Simulation summary

We ran r2SCAN+rVV10 on rhombohedral CeAgTeSe in No. 166 and found that its hull distance is 46 meV per atom, its cohesive energy per atom is 4.46 eV atom⁻¹, its theoretical density is 6.59 g/cc and its energy of formation including the spin-orbit interaction is -1.263 eV atom⁻¹.
We ran r2SCAN+rVV10 on tetragonal RbLi2SbS4 in No. 121 and found that its mean Bader effective charge QB of Rb is 0.80 e, its mean Bader effective charge QB of Li is 0.90 e, its mean Bader effective charge QB of Sb is 1.68 e and its mean Bader effective charge QB of S is -1.07 e.